Simulation summary

| Compound | System | Functional | Remark | log10 of the relative uptake rate on W(110) versus SiO2 at 150 °C | log10 of the relative uptake rate on W(110) versus SiO2 at 250 °C | log10 of the relative uptake rate on W(110) versus SiO2 at 350 °C |
|---|---|---|---|---|---|---|
| bare W(110) surface relative to amorphous SiO2 with 4.1 OH nm⁻² | initial uptake of dichlorobis(cyclopentadienyl)hafnium with no inhibitor, precursor at 10 Pa | transition-state theory on rev-vdW-DF2//r2SCAN+rVV10 (no better than guessing on published processes) | this method missed its lab check on sticking probabilities; first steps on ideal surfaces, not a film's selectivity; one patch of a glass that a learned potential made; the reference surface relaxed to a lower form; the slab has a lower form; this approach missed its lab check on selectivity; uptake on SiO2 may be too low; uptake on W(110) may be too high | 3.9 | 4.5 | 4.9 |